{"formula": "Ca2Ag", "sg": "Pnma", "xc": "r2SCAN-L", "remark": "doubtful: it includes the strain energy of another functional's geometry", "E_f [eV per atom]": -0.19}
{"formula": "tetragonal HgNiC₄N₄S₄", "sg": "I-4", "xc": "MACE-MPA-0 (machine-learned potential)", "cell volume per atom [A^3/atom]": 23.3}
{"formula": "Nb3CrAl2C2", "sg": "P3m1", "xc": "DFT-r2SCAN", "cell volume per atom [A^3/atom]": 13.7}
{"formula": "triclinic K₂AuI₃Br₂", "sg": "P-1", "xc": "DFT-PBEsol", "E_f [eV per atom]": -1.01}